A surface O atom (bonded to 3 Hf, and to Zr of the adsorbate; 1.2 Å below the adsorbate-free surface's top heavy atom) beside the adsorbed product of the step O-Zr(C5H5)(NMe2)2* + H2O → O-Zr(C5H5)(NMe2)(OH)* + HNMe2 (earlier: ZrCp(NMe2)3 binds at O-H and loses NMe2 as HNMe2) on OH-terminated m-HfO₂(1̄11) (terminal OH: 2.3 nm⁻², bridging OH: 2.3 nm⁻²) (adsorbed at a surface density of 0.76 × 10¹⁴ per cm²) was studied in HSE06 ΔSCF on r2SCAN+rVV10 geometries (remark: its lab check passed, but had no case like this; the product may have lower forms), where its O 1s binding energy (referenced to the vacuum level of the adsorbate-free surface, calibrated to one measured line) equals 535.15 eV and its O 1s core-level shift with respect to the substrate line equals -0.05 eV.
Within r2SCAN+rVV10, a gain peak (mostly the torsion of OH bonded to Si) in the infrared difference spectrum (after less before, reacting groups only, field normal to the surface, 20 cm-1 line width) of the step O-SiMe3* + AlMe2(OiPr) → O-AlMe(OiPr)* + SiMe4 (earlier: SiMe3(NMe2) binds at O-H and loses NMe2 as HNMe2) on (101) surface of α-cristobalite SiO₂ with 4.9 Q³ silanols/nm² (1.6 nm² supercell) (remark: such values missed their lab check in r2SCAN+rVV10; the product may have lower forms) is found to have a harmonic vibrational frequency of 1044 cm-1.
The point defect Be_Al in α-Al₂O₃ (space group #167) (charge +2, spin 3/2, about C3 symmetry, nucleus: Al with 6 O at 1.85 to 1.97 Å, 1.92 Å from the atom with the most spin, mean of 3 alike) was studied in DD-PBE0 on HSE06 geometries (remark: the isotropic part lacks core polarization), where its isotropic ²⁷Al HFCC equals -5.71 MHz and its b(²⁷Al) = (A_∥ − A_iso)/2 equals 0.44 MHz.